Simulation summary

## CoSi₂(001)/Pca2_1-Hf₀.₅Zr₀.₅O₂(001)/CoSi₂(001) junction in short circuit with Si termination of both electrodes, 8 cation planes thick, ordered alloy, fluorite-type CoSi2 strained to fit the film, abrupt single-domain model, polarization counted from cubic fluorite, with 1/2 O removed for each outermost cation at its top interface, polarized toward the top interface
PBEsol on r²SCAN+rVV10 geometries results
remark: not checked against measurements; the electrode is strained by up to 5.1%
out-of-plane internal field E_int in the film (positive if parallel to the polarization): -0.8 MV/cm